Calculated properties

When Fe7PtNi6 (P4/mmm, #123) is calculated with EAM (force field), the polycrystalline shear modulus in the Voigt-Reuss-Hill approximation is 48.14 GPa, the Young's modulus (Voigt–Reuss–Hill average) is 129.8 GPa, the stiffness matrix element C11 is 246.1 GPa, the stiffness matrix element C12 is 58.59 GPa, the stiffness matrix element C13 is 133.3 GPa and the stiffness matrix element C33 is 146.4 GPa. When a 2D form of ScHfTe4 (P2/m, #10) (2L) is calculated with DFT (LDA), the work function φ is 5.55 eV. We ran rev-vdW-DF2+U on BaSr5TiO8 (P4/mmm, #123) (middle dopant pair) (remark: doubtful: it includes the strain energy of another functional's geometry) and found that its pairwise interaction energy ΔE_int (positive = repulsive) is 0.005 eV. We ran MACE-MPA-0 (machine-learned potential) on Rh3Cu2Ag2 (Cmcm, #63) and found that its volume per atom is 14.8 Å^3/atom. We ran HISS on a (110)-oriented surface of Hf2CrRh (P4/mmm, #123) (slab thickness = 6.8 Å) and found that its magnetic moment per atom is 0.82 Bohr magnetons per atom. We ran DFT (r2SCAN) on a neutral Ag vacancy in Pd2AgB (R3m) (28-atom cell) and found that its average outward breathing displacement of the defect's nearest neighbours is 0.001 Å and its maximum displacement of a host atom from its unrelaxed position is 0.067 Å. When a (10-10)-oriented surface of Mg3RhAl3Si2 (P-62m, #189) (slab thickness = 17.4 Å) is calculated with DFT-PBEsol, the electronic density of states near the Fermi level (within about 0.2 eV) is 0.336 states/eV per atom. When substitutional silver on the mercury site in SrHgO2 (R-3m, #166) (substitution level 1/7) is calculated with DFT (r2SCAN), the total magnetic moment per cell is 1 μ_B and the maximum local spin moment is 0.297 μ_B. We ran OFR2 on Co3TlInO8 (Cm, #8) (remark: doubtful: it includes the strain energy of another functional's geometry) and found that its ΔEf is -1.26 eV atom⁻¹. We ran DFT (r2SCAN) on substitutional lead on the sodium site (7-fold site) in Na2PdS2 (Cmc21, #36) (substitution level 1/12) and found that its energy of substitution is 2.10 eV. When Mo3VSe8 (Pmm2, #25) is calculated with r²SCAN+D3(BJ), the a-axis lattice constant is 3.304 Å, the b lattice parameter is 12.82 Å and the length of lattice vector c is 5.735 Å. When a (11-20)-oriented surface of BaRh2Sb (R-3m, #166) (slab thickness = 6.7 Å) is calculated with DFT-PBEsol, the work function φ is 3.56 eV. When P substituting for Te (3-fold site) in Sb4Te3 (R-3m) (1 in 12) is calculated with BEEF-vdW, the energy of substitution is 0.62 eV. When AgZnGa (I4mm, #107) is calculated with HISS, the electronic density of states near the Fermi level (within about 0.2 eV) is 0.206 states/eV per atom and the average Fermi velocity is 13.95 10⁵ m/s. We ran DFT (LDA) on Cs3Au2I (P4/mmm) and found that its calculated largest spacing between adjacent energy levels near the Fermi level is 1.544 eV and its calculated ε(lowest unoccupied) − ε(highest occupied) is 1.544 eV. We ran OFR2 on a neutral cobalt-on-gold antisite defect (next to 7 Al) in CoAu3Al6 (P3m1, #156) (40-atom simulation cell) and found that its electronic density of states near the Fermi level (within about 0.4 eV) is 0.233 states/eV per atom.